| compound | symmetry | functional | remark | result |
|---|---|---|---|---|
| SrPt$_{3}$Cu$_{2}$ intermetallic | P6/mmm | LAK | doubtful | density of states within about 0.2 eV of the Fermi level 0.429 states/eV per atom |
| CaZnGeSe$_{4}$ | I$\bar{4}$ | r2SCAN+D3(BJ)-ATM | - | mean electron mass 2.51 electron masses |